DFT results

monoclinic ordered Rb0.5K0.5TlCl2 in P2/m by PET-MAD-S 1.6 (machine-learned potential) -> volume 33.5 Å³/atom
trigonal LiScTe2 in P-3m1 by DFT-PBEsol -> volume 24.7 Å³/atom